DFT results

| Formula | Space group | Theory | Mean density of states in a window of roughly ±0.2 eV centred on E_F [states/eV per atom] |
|---|---|---|---|
| orthorhombic WMoGe2Si2 | Amm2, #38 | N12 | 0.139 |